{"formula": "AlAg₃", "case": "(112̄0)-oriented slab, ≈9-Å-thick layer", "xc": "LDA", "remark": "doubtful", "electron work function [eV]": 4.38}
{"formula": "Pd₃NiBa₂P₈", "sg": "No. 115", "xc": "HISS+SOC", "theoretical bandgap [eV]": 0.00}
{"formula": "RbKAu2", "sg": "Amm2", "case": "(010) surface, 4.7 Å film", "xc": "HSEsol", "valence band maximum below the vacuum level [eV]": 1.87}
{"formula": "Ag₄Pt", "sg": "No. 87", "xc": "r2SCAN", "electronic DOS in a window of about ±0.4 eV centered on the Fermi energy [states/eV per atom]": 0.265}
{"formula": "BiCuCa", "sg": "No. 62", "xc": "PBEsol+D3(BJ)", "remark": "doubtful: it includes the strain energy of another functional's geometry", "E_f [eV per atom]": -0.50}
{"formula": "Ca8RhAg2", "sg": "C2/m", "xc": "PET-OMat-S (machine-learned potential)", "remark": "without LO-TO splitting", "maximum zone-center phonon frequency (no LO-TO splitting) [1/cm]": 188}
{"formula": "Zn₄IrY", "sg": "No. 216", "case": "V_Zn⁰ center, supercell of 24 atoms", "xc": "r2SCAN", "avg. 1NN radial relaxation around the defect (+ outward, − inward) [Å]": -0.097, "largest atomic shift in the host crystal [Å]": 0.117}
{"formula": "ordered Zn₀.₅Hg₀.₅Se₀.₂₅Te₀.₇₅", "sg": "No. 8", "xc": "PBEsol", "a [Å]": 7.566, "length of lattice vector b [Å]": 4.376, "c-axis length [Å]": 14.43, "crystallographic density Dx [g/cc]": 6.908, "⟨dNN⟩ [Å]": 2.644, "mean nearest-neighbour (NN) distance of selenium for a coordination number of 4 [Å]": 2.668}
{"formula": "CaBe2Ge2-type Co₂ThP₂", "case": "Bi_P center (4-fold site), 1 in every 12 substituted", "xc": "PBEsol", "electronic DOS in a window of about ±0.4 eV centered on the Fermi energy [states/eV per atom]": 0.457, "spin polarization near the Fermi level [%]": -0.01, "cell spin magnetic moment [μ_B]": 3.531, "largest local spin magnetic moment μ_spin [μ_B]": 0.718}
{"formula": "BaMg2", "sg": "P63/mmc", "case": "neutral Mg vacancy (6-fold site), 36-atom cell", "xc": "PBEsol", "electronic DOS in a window of about ±0.4 eV centered on the Fermi energy [states/eV per atom]": 0.864}
{"formula": "CuPd₄ (110) surface", "sg": "No. 139", "case": "slab thickness = 7.7 Å", "xc": "HSE06", "remark": "doubtful: it includes the strain energy of another functional's geometry", "specific surface energy [J/m^2]": 1.48}
{"formula": "matlockite-type gadolinium oxychloride (100) surface", "case": "slab thickness = 7.8 Å", "xc": "HSE03", "total magnetic moment per atom [Bohr magnetons per atom]": 2.33}
{"formula": "InCoTiSe3", "sg": "P21/m", "case": "neutral In vacancy, 36-atom cell, from the pure elements", "xc": "HSE06", "remark": "doubtful: it includes the strain energy of another functional's geometry", "ΔEf [eV]": -0.12}
{"formula": "BaSrCdPBi", "sg": "Cmc21", "xc": "HSE06", "a [Å]": 4.642, "length of lattice vector b [Å]": 17.36, "c-axis length [Å]": 8.161, "crystallographic density Dx [g/cc]": 5.832, "⟨dNN⟩ [Å]": 2.927, "shortest interatomic distance [Å]": 2.703}
{"formula": "InAu₂Ni", "case": "(100)-oriented slab, thickness ≈ 8 Å, indexed as {110} in the underlying tetragonal cell", "xc": "vdW-DF-C09", "remark": "doubtful", "electronic DOS in a window of about ±0.2 eV centered on the Fermi energy [states/eV per atom]": 0.560}
{"formula": "Hf₈CN₅", "sg": "No. 8", "case": "V_Hf⁰ center (site 6 of 8), supercell of 28 atoms", "xc": "PBEsol", "electronic DOS in a window of about ±0.4 eV centered on the Fermi energy [states/eV per atom]": 0.397}
{"formula": "Ru2RhCo2Al5", "sg": "Pm", "xc": "HSE06", "theoretical bandgap [eV]": 0.00}
{"formula": "InAl4As2Sb3", "sg": "Cm", "case": "(010) surface, 6.4 Å film", "xc": "rMS-RPBEl", "remark": "doubtful: it includes the strain energy of another functional's geometry", "specific surface energy [J/m^2]": 0.54}
{"formula": "Co₄Rh", "sg": "No. 166", "xc": "r2SCAN", "total magnetic moment per atom [Bohr magnetons per atom]": 1.62}
{"formula": "CuGa4AlTe8", "sg": "P-42m", "xc": "r2SCAN", "a [Å]": 5.951, "c-axis length [Å]": 12.05}
{"formula": "AgSc₄Mg", "case": "(101)-oriented slab, ≈13-Å-thick layer", "xc": "PBEsol", "a [Å]": 3.241, "length of lattice vector b [Å]": 13.07, "⟨dNN⟩ [Å]": 3.021, "out-of-plane distance between the outermost atoms [Å]": 11.23}
{"formula": "Ag2Te3S", "sg": "Cc", "case": "(010) surface, 12.0 Å film", "xc": "PBEsol", "⟨dNN⟩ [Å]": 2.616, "distance between the top and bottom atomic planes of the slab [Å]": 11.64, "shortest interatomic distance [Å]": 2.451}
{"formula": "ordered W₀.₅Mo₀.₅Si₀.₅Ge₁.₅ (010) surface", "sg": "No. 8", "case": "slab thickness = 6.5 Å", "xc": "r2SCAN", "specific surface energy [J/m^2]": 2.27}
{"formula": "SnZr₂", "sg": "No. 194", "xc": "PBEsol", "cell volume per atom [Å3/atom]": 21.4}